In-Ga-O in the amorphous phase (In:Ga at. ratio 1:2), O atom (bonded to 2 In and 2 Ga; 3.93 Å from the defect) at an O vacancy (charge +2; the missing O was bonded to 1 In and 2 Ga; nearest metals Ga at 2.1 Å, Ga at 2.4 Å, Ga at 2.8 Å, In at 3.2 Å and Ga at 3.4 Å)
functional: LAK on r2SCAN geometries
remark: such values missed their lab check; a learned potential made the glass; includes a lasting rearrangement of the glass
quadrupole coupling C_Q of ¹⁷O: -1.70 MHz

In-Zn-O in the amorphous phase (In:Zn at. ratio 2:1), O atom (bonded to 4 In; 2.98 Å from the defect) at an O vacancy (charge 0; the missing O was bonded to 4 In; nearest metals In at 1.7 Å, In at 2.4 Å, In at 2.5 Å, In at 2.8 Å and Zn at 3.7 Å)
functional: LAK on r2SCAN geometries
remark: such values missed their lab check; a learned potential made the glass; includes a lasting rearrangement of the glass
quadrupole coupling C_Q of ¹⁷O: 2.59 MHz

amorphous In-Ga-Zn oxide (In:Ga:Zn = 1:4:1), O atom (bonded to 2 Ga and 1 Zn; 3.09 Å from the defect) at an O vacancy (charge 0; the missing O was bonded to 3 Ga; nearest metals Ga at 2.2 Å, Ga at 2.3 Å, Ga at 2.3 Å, Zn at 2.8 Å and Ga at 3.1 Å)
functional: LAK on r2SCAN geometries
remark: such values missed their lab check; a learned potential made the glass; includes a lasting rearrangement of the glass
quadrupole coupling C_Q of ¹⁷O: -4.81 MHz

a-InGaZnO (In:Ga:Zn = 3:2:1), O atom (bonded to 2 In and 1 Ga; 3.30 Å from the defect) at an O vacancy holding one H (charge -1; as H on metal; the missing O was bonded to 2 In and 1 Ga; nearest metals Ga at 1.9 Å, In at 2.3 Å, In at 2.3 Å, In at 3.3 Å and In at 3.5 Å)
functional: r2SCAN
remark: such values missed their lab check; a learned potential made the glass; it may ionize in a larger cell; metals trap two of the electrons, and in HSE06 such forms are almost never as stable as charge +1
quadrupole coupling C_Q of ¹⁷O: -3.87 MHz
field-gradient asymmetry η: 0.82